DFT results

Within PBEsol ΔSCF on r2SCAN+rVV10 geometries, a surface Ir atom (bonded to 9 Ir, and to Ta of the adsorbate; 0.1 Å above the adsorbate-free surface's top heavy atom) beside intact adsorbed TaF5 on clean Ir(111) surface (adsorbed at an areal density of 0.98/nm²) (remark: its lab check passed, but had no case like this) is found to have an Ir 4f7/2 core-level binding energy relative to E$_F$ (calibrated against one experimental peak) of 60.28 eV and an Ir 4f7/2 binding energy shift relative to the substrate peak of -0.52 eV.